First-principles data

## OH-terminated α-cristobalite SiO2(101) bearing 4.9 single Si–OH groups per square nanometer, N atom (in C4H13N2Sn; bonded to 2 C and Sn; accepting an H bond from O; one of 2 alike) of the adsorbed product of the step O-Sn(NMe2)3* → O-SnH(NMe2)2* + MeN=CH2 (earlier: Sn(NMe2)4 binds at O-H and loses NMe2 as HNMe2), coverage 0.61 × 10¹⁴ cm⁻²
PBEsol ΔSCF on r2SCAN+rVV10 geometries results
remark: not checked against measurements; the product may have lower forms
core-level N 1s binding-energy shift (relative to N bonded to 2 C and Sn in gaseous Sn(NMe2)4): 1.11 eV